Task: estimate the GGA-PBE result for In3Ga2Sb4As (R3m).
Answer: density of states within about 0.2 eV of the Fermi energy 0.075 states/eV per atom

Task: estimate the GGA-PBEsol result for MgRuP2 (R3m).
Answer: ρ_calc 3.846 g cm⁻³, average distance from each atom to its closest neighbor 2.301 Å, unit-cell parameter a 3.774 Å, lattice parameter c 19.67 Å and average Mg-site bond length (4 nearest neighbors) 2.533 Å

Q: What does GGA-PBEsol give for HfZr (P-6m2) (+1.5% biaxial strain in the (0001) plane)?
A: The density of states within about 0.2 eV of the Fermi energy is 0.893 states/eV per atom, the strain energy E_s is 5.519 meV per atom and the ⟨σ_∥⟩ (tension positive) is 2.581 GPa.

Task: estimate the GGA-PBEsol result for V2HfSi6 (C222).
Answer: mean atomic volume 13.7 A^3/atom

Q: What does GGA-PBE give for Fe3Co2Ni (Cmmm) (+3% biaxial strain in the (001) plane, other dimensions held)?
A: The net magnetization is 2.11 μB/atom.

Task: estimate the PW91 result for CuLi (Pm-3m).
Answer: density of states within about 0.2 eV of the Fermi energy 0.304 states/eV per atom and Fermi-surface average of v_F 8.103 10⁵ m/s

Q: What does r2SCAN+rVV10 give for TaAlPb2O6 (Fm-3m)?
A: The c44 is 120.5 GPa, the Poisson's ratio (Voigt–Reuss–Hill average) is 0.275, the speed of sound (longitudinal, polycrystalline) is 5.805 km s⁻¹, the transverse sound velocity v_t of the polycrystalline aggregate is 3.233 km s⁻¹ and the Debye temperature from elastic constants is 468.6 K.

Task: estimate the LDA result for ZnGe2Sn3O6 (P4mm) (remark: doubtful: it includes the strain energy of another functional's geometry).
Answer: E_form -1.37 eV atom⁻¹